Computed values

Mg1 Mn2 O8 (space group P-3m1) | r2SCAN+D3(BJ) (remark: doubtful) | directional harmonic mean hole mass ⟨1/mh*⟩⁻¹: 2.638 m₀
C6H6BrN (space group P21/m), at 6 GPa | PET-OMAD-S+D3(BJ) (machine-learned potential) (remark: without LO-TO splitting) | top zone-centre optical mode: 3118 cm-1